First-principles data

r2SCAN+rVV10 gives WMoSe3S in P3m1 (T = 600 K) a median mean free path of heat carriers of 94 nm, a median group velocity of heat-carrying phonons of 2.8 km/s and a thermal-conductivity-weighted median phonon lifetime of 25 ps.
r2SCAN and r2SCAN+rVV10 gives HgIn4P4S in R3m (remark: signs depend on the cell's orientation) a Pockels tensor component r22 of 4.55 pm/V, a Pockels tensor component r51 of 4.31 pm/V, a Pockels tensor component r13 of 2.74 pm/V and a Pockels tensor component r33 of -2.34 pm/V.
r²SCAN predicts that Sr3Al2Si2 in Immm has a plasma energy ħω_p along a of 3.0 eV, an ω_p (E ∥ b) of 2.6 eV and a c-axis plasma frequency of 0.74 eV.
r2SCAN + spin-orbit coupling gives Ba3SrBi2O9 in P-3m1 (remark: The undoped crystal's own electrons and holes change the coefficient by 10 μV/K or more up to 10¹⁸ per cm³ at 600 K and up to 10²⁰ at 900 K, and the second set's often at heavier doping and lower temperature too. Those values, of which some even have their sign reversed, hang on the gap, and on giving electrons and holes the same relaxation time. r2SCAN usually makes a gap too narrow) an undoped electrical conductivity over relaxation time along the a axis at 600 K of 0.022 ×10¹⁸ per Ω m s, an undoped electrical conductivity over relaxation time along the a axis at 900 K of 0.33 ×10¹⁸ per Ω m s, an intrinsic σ/τ along c at 600 K of 0.016 ×10¹⁸ per Ω m s and an intrinsic σ/τ along c at 900 K of 0.23 ×10¹⁸ per Ω m s.
HSE06 + spin-orbit coupling predicts that conduction electrons in RbPbPS4 in P212121 has a peak thermoelectric power factor per relaxation time at 300 K of 7.1 ×10¹⁰ W/(m K² s), a peak thermoelectric power factor per relaxation time at 600 K of 15 ×10¹⁰ W/(m K² s) and a peak thermoelectric power factor per relaxation time at 900 K of 23 ×10¹⁰ W/(m K² s).
r²SCAN predicts that RuPSe in P21/c has a c_V(298 K) of 0.311 J g⁻¹ K⁻¹.
HSE06 + spin-orbit coupling gives holes in BaSrAs2 in P-62m a peak thermoelectric power factor per relaxation time at 300 K of 3.5 ×10¹⁰ W/(m K² s), a peak thermoelectric power factor per relaxation time at 600 K of 10 ×10¹⁰ W/(m K² s) and a peak thermoelectric power factor per relaxation time at 900 K of 16 ×10¹⁰ W/(m K² s).
r²SCAN predicts that Sr3P3N7 in P2/c (T = 300 K) has a median mean free path of heat carriers of 49 nm, a median group velocity of heat-carrying phonons of 3.3 km/s and a thermal-conductivity-weighted median phonon lifetime of 13 ps.